Simulation summary

TiCo2Cu [P4/mmm, no. 123] by r²SCAN => titanium site moment -0.50 μ_B, cobalt site moment 0.91 μ_B
Ca2MgTcO6 [P21/c] by r²SCAN => technetium site moment 0.55 μ_B
Fe2Co8Ni [C2/m, no. 12] by r²SCAN => iron site moment 2.91 μ_B, nickel site moment 0.79 μ_B
YGaNpO6 [P-31c] by r²SCAN => neptunium site moment 1.03 μ_B, oxygen site moment -0.04 μ_B
Fe2Ni7 [P-31m, no. 162] by r²SCAN => iron site moment 2.99 μ_B
Y12ZrIn3 [P4/mmm, no. 123] by r²SCAN => zirconium site moment -0.57 μ_B
Co2Ni5Pd2 [C2/m, no. 12] by r²SCAN => cobalt site moment 2.03 μ_B, palladium site moment 0.25 μ_B
KGdCoO3 [Cmcm, no. 63] by r2SCAN+U => gadolinium site moment 6.84 μ_B, cobalt site moment -2.38 μ_B